With HSE06, we obtain for the Ba7Sb4O (001) surface (C2/m, monoclinic) (9.7 Å thin film) an ionization potential of 3.0 eV.
With WC, we obtain for the (110) surface of VPt4 (I4/m) (13.0 Å film) a near-Fermi-level density of states (DOS, window half-width ≈ 0.2 eV) of 1.233 states/eV per atom.